DFT results

We ran r²SCAN on the (011) Hf$_3$ScSi$_4$ surface (No. 6) and found that its surface energy is 1.76 J/m2.

When the (116) AlGa$_2$Ti$_4$Ge$_5$ surface (No. 119) is calculated with r²SCAN, the surface energy is 1.44 J/m2.